DFT results

At the rev-vdW-DF2 level, the dissociation of adsorbed HCOOH into adsorbed HCOO and H on C6H6-precovered Mo(321) (1.2 C6H6 per nm²) (periodic surface cell of 1.67 square nanometres) (remark: this method missed its lab check on clean surfaces' barriers) shows a forward barrier Ea,fwd, referenced to the adsorbed reactant of 0.48 eV and an Ea,rev (from separately adsorbed products) of 1.91 eV.
At the RPBE//rev-vdW-DF2 level, *Ir(CH2CHCH2)3 → *Ir(CH2CHCH2)2 + *CH2CHCH2 on Ir(111) (CH2CHCH2 precoverage 3.1 nm⁻²) (periodic surface cell of 1.61 square nanometres) (remark: the reactant is unbound in this method, so this means little) shows a forward barrier Ea,fwd, referenced to the adsorbed reactant of 0.38 eV.
According to optB88-vdW//rev-vdW-DF2, the reaction Al(C2H5)2(EtCp)* → Al(C2H5)(EtCp)* + C2H5* on Al-terminated NiAl(100) (remark: the same calculation in rev-vdW-DF2 missed its lab check; an adsorbate's ring lies on the surface, and has nearly left its metal) has a forward barrier Ea,fwd, referenced to the adsorbed reactant of 0.54 eV.
At the RPBE//rev-vdW-DF2 level, the dissociation of adsorbed CH3CH2OH into adsorbed CH3CHOH and H on Ru(0001) with 1.9 preadsorbed Cp ligands per nm² (periodic surface cell of 1.59 square nanometres) (remark: the reactant is unbound in this method, so this means little) shows a forward barrier Ea,fwd, referenced to the adsorbed reactant of 0.89 eV.